Calculated properties

hybrid DFT (HSE06) run on In3N2As (P3m1), P substituting for N (site 1 of 2), 1 in 8 finished: density of states N(E) averaged over approximately EF ± 0.4 eV = 0.095 states/eV per atom
DFT-PBEsol run on L12 AuCu3 (Pm-3m), Ni substituting for Au, 1 in 8 finished: density of states N(E) averaged over approximately EF ± 0.4 eV = 0.300 states/eV per atom
hybrid DFT (HSE06) run on AlCaGaZn2 (I-4m2, #119) finished: density of states N(E) averaged over approximately EF ± 0.4 eV = 0.300 states/eV per atom
DFT-PBEsol run on A15 AlMo3 (Pm-3n, #223), Li-on-Mo substitution (LiMo), 1 out of 24 finished: density of states N(E) averaged over approximately EF ± 0.4 eV = 0.516 states/eV per atom
SOGGA run on AuCu7Sn8 (P2/m), In substituting for Sn (site 3 of 3), 1 in 16 finished: density of states N(E) averaged over approximately EF ± 0.4 eV = 0.330 states/eV per atom
DFT-PBEsol run on C2Cr3Ga (P63/mmc, #194), neutral Cr monovacancy (VCr) (6-fold site), supercell size: 48 atoms finished: density of states N(E) averaged over approximately EF ± 0.4 eV = 0.911 states/eV per atom, spin polarization around the Fermi energy = 12.92 %, total magnetization of the cell = 11.63 μB, maximum local spin moment = 0.681 μB
HISS run on Ag2BiF8Sr (P-1, #2) finished: density of states N(E) averaged over approximately EF ± 0.4 eV = 0.405 states/eV per atom
DFT (r2SCAN) run on Rh3Bi2S2 (R-3m), neutral Rh vacancy, 28-atom cell finished: density of states N(E) averaged over approximately EF ± 0.4 eV = 0.473 states/eV per atom
DFT (r2SCAN) run on AlAs6In5 (P-1, #2) finished: density of states N(E) averaged over approximately EF ± 0.4 eV = 0.472 states/eV per atom
DFT (LDA) run on TaIrSi (Pnma), W substituting for Ta, 1 in 8 finished: density of states N(E) averaged over approximately EF ± 0.4 eV = 0.370 states/eV per atom
rVV10 run on AsPt8S12Se11Zr4 (P3m1, #156) finished: density of states N(E) averaged over approximately EF ± 0.4 eV = 0.184 states/eV per atom
DFT-PBEsol run on AlFeHfPt (F-43m, #216), neutral Hf monovacancy (VHf), supercell size: 32 atoms finished: density of states N(E) averaged over approximately EF ± 0.4 eV = 0.625 states/eV per atom, spin polarization around the Fermi energy = -13.37 %, total magnetization of the cell = 11.14 μB, maximum local spin moment = 2.225 μB
DFT (LDA) run on Au5Cu (P-62m, #189), Li-on-Au substitution (LiAu) (next to 9 Au and 3 Cu), 1 out of 30 (remark: doubtful: the average over energy may be far from the value at the Fermi level itself, and can even change the other way) finished: density of states N(E) averaged over approximately EF ± 0.4 eV = 0.278 states/eV per atom
DFT-PBEsol run on Ag3Ca2Sc (P4/mmm, #123), neutral native Sc interstitial (Sc_i), supercell size: 24 atoms finished: density of states N(E) averaged over approximately EF ± 0.4 eV = 0.749 states/eV per atom
HSEsol run on HfZr4NbN6 (P3m1) finished: density of states N(E) averaged over approximately EF ± 0.4 eV = 0.286 states/eV per atom
WC run on Fe3Ni4Pd (Pmma, #51) finished: density of states N(E) averaged over approximately EF ± 0.4 eV = 0.850 states/eV per atom, spin polarization around the Fermi energy = -51.70 %, maximum local spin moment = 2.825 μB
optB86b-vdW run on BNb2Ru6 (Fm-3m, #225), W-on-Nb substitution (WNb), 1 out of 8 (remark: doubtful: the average over energy may be far from the value at the Fermi level itself, and can even change the other way) finished: density of states N(E) averaged over approximately EF ± 0.4 eV = 0.704 states/eV per atom
HSE12s run on Rh2NiZn3 (P-3m1) finished: density of states N(E) averaged over approximately EF ± 0.4 eV = 0.296 states/eV per atom
hybrid DFT (HSE06) run on A15 Nb3Sn (Pm-3n), Ca substituting for Nb, 1 in 24 finished: density of states N(E) averaged over approximately EF ± 0.4 eV = 0.751 states/eV per atom
r2SCAN+SOC run on La3MgO (Pm-3m, #221), neutral La monovacancy (VLa), supercell size: 40 atoms finished: density of states N(E) averaged over approximately EF ± 0.4 eV = 0.845 states/eV per atom
DFT-PBEsol run on Ag3Pd (P63/mmc, #194), Zn-on-Ag substitution (ZnAg), 1 out of 18 finished: density of states N(E) averaged over approximately EF ± 0.4 eV = 0.269 states/eV per atom
hybrid DFT (HSE06) run on Sc2SnN (P63/mmc), neutral Sn interstitial, 32-atom cell finished: density of states N(E) averaged over approximately EF ± 0.4 eV = 0.326 states/eV per atom
hybrid DFT (HSE06) run on Au6CaLa5 (C2/m, #12), neutral Au monovacancy (VAu) (next to 6 Au, 2 Ca and 6 La), supercell size: 24 atoms finished: density of states N(E) averaged over approximately EF ± 0.4 eV = 0.673 states/eV per atom
TASK run on C3Si5 (P3m1, #156), neutral C monovacancy (VC) (site 2 of 3), supercell size: 32 atoms finished: density of states N(E) averaged over approximately EF ± 0.4 eV = 0.086 states/eV per atom
SCAN+rVV10 run on C3GeSi3Sn (P3m1, #156) finished: density of states N(E) averaged over approximately EF ± 0.4 eV = 0.117 states/eV per atom
hybrid DFT (HSE06) run on Sn4Sr (C2/c, #15) finished: density of states N(E) averaged over approximately EF ± 0.4 eV = 0.413 states/eV per atom
r2SCAN+D3(BJ) run on CaLaN4 (C2, #5), Hf-on-Ca substitution (HfCa), 1 out of 4 finished: density of states N(E) averaged over approximately EF ± 0.4 eV = 0.477 states/eV per atom
r2SCAN+D3(BJ) run on Pt5Se7Te3 (Cm) finished: density of states N(E) averaged over approximately EF ± 0.4 eV = 0.282 states/eV per atom
hybrid DFT (HSE06) run on AgHfPd6 (P4/mmm, #123), Cu-on-Ag substitution (CuAg), 1 out of 4 finished: density of states N(E) averaged over approximately EF ± 0.4 eV = 0.536 states/eV per atom
hybrid DFT (HSE06) run on CSi7Sn8 (P1, #1) finished: density of states N(E) averaged over approximately EF ± 0.4 eV = 0.088 states/eV per atom
optB88-vdW run on AlRh4TiZn2 (P4/mmm, #123), Hf-on-Ti substitution (HfTi), 1 out of 4 finished: density of states N(E) averaged over approximately EF ± 0.4 eV = 0.261 states/eV per atom
DFT-PBEsol run on ThCr2Si2-type As2BaRu2 (I4/mmm, #139) finished: density of states N(E) averaged over approximately EF ± 0.4 eV = 0.405 states/eV per atom